DFT results

At the r²SCAN level, Mg-substituted GaAlAs2 (P-4m2, 12.5% of the Al sublattice, dopant concentration 1.4×10²¹ cm⁻³) (ordered alloy supercell, periodic charge-neutral doping, pristine r2SCAN lattice constants, SOC not included) (remark: the same calculation in HSE06 missed its lab check) shows a calculated change in the band gap on doping (between the host-like band edges) of -0.037 eV.
According to LAK on r²SCAN geometries, Ga-site-doped GaSb (F-43m) with 5.5×10²⁰ Pb atoms per cm³ (3.12% of that sublattice) (ordered doping with neutral centers, lattice parameters constrained to undoped r2SCAN+rVV10 values, excluding spin-orbit coupling) (remark: not checked against measurements; its carriers are neither clearly free nor bound) has a calculated change in the band gap on doping (between the host-like band edges) of -0.063 eV.
At the TASK on r²SCAN geometries level, In2O3 (Ia-3) with Se on 3.12% of the In sites (9.5×10²⁰ cm⁻³) (periodic array of neutral dopants, site beside 6 O, at the undoped r2SCAN lattice, site symmetry 1, no spin-orbit coupling) (remark: the same calculation in HSE06 missed its lab check; another form is close in energy, and other methods may prefer it) shows a calculated change in the band gap on doping (between the host-like band edges) of 0.093 eV.
At the TASK on r²SCAN geometries level, SnO2 (P42/mnm) heavily doped with V to 1.1×10²¹ cm⁻³ (4.17% substitution of Sn) (periodic dopants in charge state q = 0, undoped lattice parameters from r2SCAN, w/o SOC) (remark: not checked against measurements; other states lie between the host-like edges) shows a calculated change in the band gap on doping (between the host-like band edges) of 0.077 eV.
At the HSE06 on r²SCAN geometries level, AlP (F-43m) with O on 6.25% of the P sites (1.5×10²¹ cm⁻³) (periodic array of neutral dopants, at the undoped r2SCAN lattice, site symmetry 3m, no spin-orbit coupling) (remark: not checked against measurements; other states lie between the host-like edges) shows a calculated change in the band gap on doping (between the host-like band edges) of 0.106 eV and a calculated gap between the doped cell's filled and empty bands (at the sampled k-points) of 0.358 eV.
At the HSE06 on r²SCAN geometries level, ZnSe (F-43m) with 6.25% of the Se atoms replaced by As (1.4×10²¹ cm⁻³) (periodic dopants in charge state q = 0, undoped lattice parameters from r2SCAN, w/o SOC) (remark: this method missed its lab check) shows a calculated change in the band gap on doping (between the host-like band edges) of -0.187 eV.
According to r²SCAN, InGaZnO4 (R3m) with B on 11.1% of the Zn sites (1.4×10²¹ cm⁻³) (crystal with Ga and Zn in separate layers, periodic array of neutral dopants, at the undoped r2SCAN lattice, site symmetry m, no spin-orbit coupling) (remark: the same calculation in HSE06 missed its lab check; another form is close in energy, and other methods may prefer it) has a calculated change in the band gap on doping (between the host-like band edges) of 0.006 eV.
According to LAK on r²SCAN geometries, GaP (F-43m) with Be on 3.12% of the Ga sites (7.7×10²⁰ cm⁻³) (periodic array of neutral dopants, at the undoped r2SCAN lattice, no spin-orbit coupling) (remark: the same calculation in HSE06 missed its lab check) has a calculated change in the band gap on doping (between the host-like band edges) of -0.001 eV.
According to HSE06 on r²SCAN geometries, Bi-substituted GaN (P63mc, N-site dopant fraction 6.25%, dopant concentration 2.7×10²¹ cm⁻³) (periodic dopants in charge state q = 0, undoped lattice parameters from r2SCAN, w/o SOC) (remark: this method missed its lab check; other states lie between the host-like edges) has a calculated change in the band gap on doping (between the host-like band edges) of 0.060 eV.
According to HSE06 on r²SCAN geometries, W-doped rutile GeO2 (P42/mnm) with 6.25% of the Ge sites substituted (2.2×10²¹ cm⁻³) (periodic array of neutral dopants, undoped r2SCAN lattice, site symmetry mmm, no SOC) (remark: this method missed its lab check; another form is close in energy, and other methods may prefer it; other states lie between the host-like edges) has a calculated change in the band gap on doping (between the host-like band edges) of 0.285 eV.